Simulation summary

r²SCAN gives the (10-12) surface plane of trigonal Ce3P2Te (P-3m1, No. 164) a r2SCAN E_ads(NH3, molecular) of -0.89 eV.
r²SCAN predicts that the (112) surface plane of tetragonal LiLaCuGe2 (I-4m2, No. 119) has a r2SCAN E_ads(NH3, molecular) of -0.87 eV.
r²SCAN gives the (0001) surface of Li5MgPb3 (P3m1) a r2SCAN E_ads(NH3, molecular) of -0.69 eV.
r²SCAN gives the (20-1) surface plane of monoclinic LiSr2Ge2 (C2/m, No. 12) a r2SCAN E_ads(NH3, molecular) of -0.75 eV.
r²SCAN gives the (110) surface of LaZn3In (I4mm) a r2SCAN E_ads(NH3, molecular) of -0.95 eV.
r²SCAN gives the (001) surface plane of orthorhombic Sr4Zn3Al (Pmm2, No. 25) a r2SCAN E_ads(NH3, molecular) of -0.66 eV.